First-principles data

NH2NH* on NH-precovered Ru(0001), 5.9 NH nm⁻², simulation cell of 1.02 nm² in the surface plane
functional: rev-vdW-DF2
remark: this method missed its lab check on clean surfaces
formation energy with NH3(g) and H2(g) as reference states: 0.58 eV
ΔΔE_ads vs. clean surface (positive = weaker binding): 0.54 eV

CH2CHCHCHCHCH ring adsorbed on Mo(110)
functional: RPBE//rev-vdW-DF2
remark: the same calculation in rev-vdW-DF2 missed its lab check
formation energy with CH4(g) and H2(g) as reference states: 6.31 eV

SiHOH bound to the silicon-terminated (10-11) face of hexagonal-phase MoSi2
functional: rev-vdW-DF2
remark: this method missed its lab check
E_form (ref. H2O(g), SiH4(g), H2(g)): -1.82 eV

F_i in amorphous InGaZnO4, fluoride site at q = -1, bond lengths F–Zn 2.16 Å and F–In 2.24 Å, EF at the CBM, referenced to ½F2
functional: DFT-HSE06
remark: a learned potential made the glass; not checked against measurements; one site in one model
E_form, charge state -1: -3.11 eV

adsorption system AlH(N(CH3)3) on iridium (111)
functional: RPBE//rev-vdW-DF2
remark: the same calculation in rev-vdW-DF2 missed its lab check; a bond is so stretched that an adsorbate may be little more than its pieces
ΔE_form (ref. Al(s), CH4(g), NH3(g), H2(g)): 0.65 eV

CHCHC adspecies on the Si termination of C54 TiSi2(111)
functional: r2SCAN+rVV10//rev-vdW-DF2
remark: the same calculation in rev-vdW-DF2 missed its lab check
formation energy with CH4(g) and H2(g) as reference states: 4.09 eV

O(ads) on Rh(111) predosed with O to 11.9 atoms per nm², simulation cell of 1.01 nm² in the surface plane
functional: r2SCAN+rVV10//rev-vdW-DF2
remark: the same calculation in rev-vdW-DF2 missed its lab check on clean surfaces; the slab's lower magnetic state isn't used
formation energy with H2O(g) and H2(g) as reference states: 1.37 eV
ΔΔE_ads vs. clean surface (positive = weaker binding): 1.21 eV

SiCl2OH adsorbed on Si-terminated Mo3Si(110)
functional: rev-vdW-DF2
remark: this method missed its lab check
energy of formation from H2O(g), SiH4(g), HCl(g) and H2(g): -3.73 eV

CH(O)CHCHCHCHCHCHCH ring adsorbed on Cu(111)
functional: RPBE//rev-vdW-DF2
remark: the same calculation in rev-vdW-DF2 missed its lab check
E_form (ref. H2O(g), CH4(g), H2(g)): 13.34 eV